At the hybrid DFT (HSE06) level, the vacancy-antimony pair (V_Si–Sb_Si) in 3C-silicon carbide (lowest-energy structure on the migration pathway) (remark: not checked against measurements) shows a relaxation volume ΔV_rel of the 0 charge state of -1.5 Å^3.
According to LAK on r²SCAN geometries, an O atom (bonded to 2 Ga and 1 Zn at 1.84 to 1.97 Å) in amorphous Ga-Zn oxide (Ga:Zn = 5:1) (defect-free, quenched sample 4) (remark: such values missed their lab check; a learned potential made the glass) has a ¹⁷O NMR quadrupolar coupling parameter C_Q of 5.24 MHz.
According to ωB97M-V//ωB97X-D3(BJ), gaseous Cr(C2Me2)(CO)4 (name: (2-butyne)tetracarbonylchromium) (remark: not checked against measurements; far from the other functionals) has an AIE of 7.07 eV.
At the DFT (r2SCAN) level, an O atom (bonded to 3 In; 2.77 Å from the defect) at interstitial H (charge -1; as a hydroxyl; nearest metals In at 2.5 Å, In at 2.7 Å, In at 2.9 Å, In at 2.9 Å and In at 3.1 Å) in amorphous In2O3 (remark: not checked against measurements; a learned potential made the glass; the structure isn't a minimum in HSE06; it may ionize in a larger cell; metals trap two of the electrons, and in HSE06 such forms are almost never as stable as charge +1; without the cell's charged background, about 0.2 eV higher per unit of positive charge; with the core hole its sign may differ) shows an O 1s XPS binding energy shift (initial-state approximation) referenced to the mean of all O sites in the defect-free film of 0.00 eV and a defect-induced initial-state shift in the O 1s binding energy of the same atom of 0.01 eV.
At the r²SCAN-D4//ωB97X-D3(BJ) level, the gas-phase dissociative ionization e⁻ + SbCl2(NHtBu) → SbCl2⁺ + NHtBu + 2 e⁻ (remark: not checked against measurements) shows an Eth (thermochemical, 0 K) of 10.84 eV.
According to DFT (r2SCAN), B_Ge at a Ge dangling-bond site backed by three Ge atoms near the Ge(001)/GeO2 interface (depth in Ge = 0.8 Å, relative to interface 1) (remark: one site in one model; shallow levels aren't counted) has an equilibrium charge state at EF = E_VBM of Ge of 0.00 e and a stable charge q with the Fermi energy at the bottom of the Ge conduction band of -1 e.
According to RPBE on rescaled r²SCAN geometries, interstitial F in MoSi2 in I4/mmm (most stable site, F taken from HF with release of H2) (remark: not checked against measurements) has a dissolution energy neglecting zero-point vibrations of 5.45 eV and a ΔE_sol (with r2SCAN ZPE correction) of 5.42 eV.
At the HSE06 on r²SCAN geometries level, an O atom (bonded to 1 In and 3 Zn; 3.63 Å from the defect) at interstitial H (charge -1; as a hydroxyl; nearest metals Zn at 2.4 Å, Zn at 2.4 Å, Zn at 2.5 Å, Zn at 2.6 Å and Zn at 2.6 Å) in a-In-Zn-O (cation ratio In:Zn = 1:5) (remark: such values missed their lab check; a learned potential made the glass; it may ionize in a larger cell; metals trap two of the electrons, and in HSE06 such forms are almost never as stable as charge +1; includes a lasting rearrangement of the glass) shows a ¹⁷O NMR quadrupolar coupling parameter C_Q of -2.55 MHz.